Simulation summary

| Formula | Space group | Case | Theory | Remark | VBM depth below vacuum [eV] |
|---|---|---|---|---|---|
| CdCu2SiSSe3(010) slab | Cm, No. 8 | thickness t = 4.0 Å | DFT (r2SCAN) | - | 5.69 |
| CrLiBr4 | P2/m, No. 10 | ultrathin sheet, 2-layer | DFT (r2SCAN) | - | 6.71 |
| Na2CrF4 | P21/c | (010) surface, 18.7 Å film | DFT (PBEsol) | - | 2.62 |
| SnPbMgSe3(11-20) slab | P3m1, No. 156 | thickness t = 10.3 Å | DFT-LDA | - | 4.82 |
| pyrite-type FeTe2(001) slab | - | thickness t = 9.3 Å | DFT-LDA | - | 4.78 |
| ZnHg2STe2(11-20) slab | P3m1, No. 156 | thickness t = 6.5 Å | TASK | - | 5.44 |
| Ga2AlLi3O6(010) slab | Cm, No. 8 | thickness t = 9.2 Å | DFT (PBEsol) | - | 6.08 |
| BaSrZn2SiSn | P3m1 | (11-20) surface, 4.4 Å film | r²SCAN+SOC | - | 3.11 |
| ordered W0.5Mo0.5STe | Pm, No. 6 | ultrathin sheet, 1L | r²SCAN+rVV10 | doubtful | 5.98 |
| trirutile-type Ta2NiO6(001) slab | - | thickness t = 13.5 Å | DFT (PBEsol) | - | 6.19 |
| InAgMg2S4(010) slab | Cm, No. 8 | thickness t = 6.1 Å | hybrid DFT (HSE06) | - | 5.98 |
| HgCdMgTe3(010) slab | Cm, No. 8 | thickness t = 9.2 Å | HSEsol | - | 5.87 |
| Bi2Te2Se | P21/m | (010) surface, 10.8 Å film | SCAN | doubtful: the cell's symmetry or starting geometry may have kept it from a lower structure | 5.31 |
| TaLaCa2O6(010) slab | C2/m, No. 12 | thickness t = 11.7 Å | DFT (r2SCAN) | - | 5.58 |
| ordered In0.5Ga0.5Bi(110) slab | I-42d, No. 122 | thickness t = 9.2 Å | r²SCAN+rVV10 | - | 4.28 |
| ordered Mg0.5Zn0.5O(100) slab | Pna21, No. 33 | thickness t = 5.7 Å | DFT (PBEsol) | - | 5.74 |